{"compound": "(-111)-oriented monoclinic HfO2 after surface hydroxylation (2.3 × 10¹⁴ terminal and 2.3 × 10¹⁴ bridging OH groups/cm²)", "system": "Cl atom (bonded to Si, and to Hf of the surface; Cl-Si 2.14 Å, Cl-surface Hf 2.99 Å) of intact adsorbed Si(nPr)Cl3, adsorbed at an areal density of 0.76/nm²", "method": "r²SCAN ΔSCF on r²SCAN+rVV10 geometries", "remark": "not checked against measurements; at best metastable, as a reacted form is lower", "core-level Cl 2p3/2 binding-energy shift (relative to Cl bonded to Si in gaseous Si(nPr)Cl3) [eV]": -1.24, "initial-state part of the Cl 2p3/2 shift (relative to Cl bonded to Si in gaseous Si(nPr)Cl3) [eV]": 0.13, "final-state (screening) part of the Cl 2p3/2 shift (relative to Cl bonded to Si in gaseous Si(nPr)Cl3) [eV]": -1.37}
{"compound": "the aqueous equilibrium C4H6NO4⁻ ⇌ C4H5NO4²⁻ + H⁺", "system": "ligand, in any protonation state: iminodiacetate", "method": "ωB97M-V/C-PCM//B3LYP-D4 with no outer waters and a literature proton hydration energy", "remark": "the same calculation in ωB97M-V/SMD missed its lab check", "−log Ka at 25 °C": 13.2}
{"compound": "bare tungsten(110)", "system": "reaction [C5H14NSi]* + HfI4 → I* + [C5H14NSi]HfI3* at a full inhibitor layer of (dimethylamino)trimethylsilane (bound by SiMe3(NMe2) → SiC5H14N* + ½ H2; 2.0 per nm²), 1.48 nm² surface unit cell, gas-phase pressure of 10 Pa", "method": "transition-state theory on r²SCAN+rVV10", "remark": "not checked against measurements; the top may be a constrained point on the way into the layer; with estimated vibrations", "log10 A (s⁻¹), reaction from the adsorbed state, 250 °C": 12.9, "log10 of the rate constant from the adsorbed state in s⁻¹ at 250 °C": 2.6}
{"compound": "thermal ALD of RuSi on Ru/Si-terminated CsCl-type RuSi(110) from Ru(EtCp)2, then SiCl4, then H2", "system": "doses: 10 Pa for 2 s then 100 Pa for 10 s then 100 Pa for 10 s, with 5 s purges", "method": "a mean-field microkinetic model on optB88-vdW//rev-vdW-DF2 (worse than guessing on published processes)", "remark": "this model missed its lab check; growth from the precursor alone may be false; the model has no sink for the precursor's carbon, so any that stays limits growth; some by-products' volatility is assumed; no growth of RuSi, with solid SiC favoured; that may be false, as this functional puts deposition too far uphill", "net Ru loading per cycle at T = 300 °C [atoms/nm²]": 0.019, "net Si loading per cycle at T = 300 °C [atoms/nm²]": 0.028}
{"compound": "YNi2Si2", "space_group": "I4/mmm, no. 139", "method": "TASK", "remark": "not checked against measurements", "ρ₀λ product along a (constant mean free path approximation) [×10⁻¹⁶ Ω m²]": 11.7, "ρλ along the c axis at constant λ [×10⁻¹⁶ Ω m²]": 8.55, "orientation-averaged ρ₀λ figure of merit in the constant-mean-free-path approximation [×10⁻¹⁶ Ω m²]": 10.4}
{"compound": "GeAsSe", "space_group": "Pnna, no. 52", "system": "hydrogen replacing selenium, using elemental reference phases for the atomic chemical potentials", "method": "DFT-HSE06", "remark": "not checked against measurements", "energy of defect formation with the Fermi level at the gap centre [eV]": 1.93, "thermodynamically stable charge state at EF = E_VBM + Eg/2 [e]": 0.00, "ΔEf(q = +1) with the Fermi energy at the VBM [eV]": 0.82, "ΔEf(q = 0) with the Fermi energy at the VBM [eV]": 1.93, "ΔEf(q = -1) with the Fermi energy at the VBM [eV]": 3.24}
{"compound": "the gas-phase dissociation CHCl=CHCl⁻ (much stretched) → CHClCH⁻ (as loosely held pieces) + Cl", "system": "parent molecule: (Z)-1,2-dichloroethylene", "method": "ωB97M-V//ωB97X-D3(BJ)", "remark": "not checked against measurements", "energy change on dissociation at 0 K [eV]": 0.89}
{"compound": "gas-phase dissociative electron attachment e⁻ + Mo(NtBu)Br2 → Mo(NtBu)Br⁻ + Br", "method": "PBE0-D3(BJ)//ωB97X-D3(BJ)", "remark": "not checked against measurements", "thermochemical threshold Eth(0 K) [eV]": 2.59}